Within rVV10, the manganese gallium germanide Mn6GaGe in P4/mmm, No. 123 (remark: not the ground state) is found to have a lowest optical phonon at the zone centre (negative if imaginary) of 127.5 cm⁻¹.
Within PBEsol, PbGeSeO6 in P312, No. 149 (+0.75% uniaxial strain along [0001]) is found to have a volume of 13 Å³ per atom.
Within rVV10, CH4As2Te in P2_1/c, No. 14 is found to have a mean electron effective mass of 0.96 electron masses.
the yttrium nickel germanide YNi2Ge2 in P4/nmm, No. 129 was studied in HSE06, where its volume equals 16 Å³ per atom.